formula, system, functional, remark, adsorption energy penalty vs. the clean surface (positive = weaker binding) [eV]
C6H6-precovered Mo(110) (1.7 C6H6 per nm²) with adsorbed HCOOH, supercell area of 1.75 nm², rev-vdW-DF2, this method missed its lab check on clean surfaces; the clean surface's cell may differ in width, 0.01
Ru(C6H6)(tmm) adsorbed on Ru(0001) precovered with 3.1 tmm per nm², "1.59 nm² cell, tmm: trimethylenemethane", rev-vdW-DF2, this method missed its lab check on clean surfaces; it binds differently on the clean surface, 1.20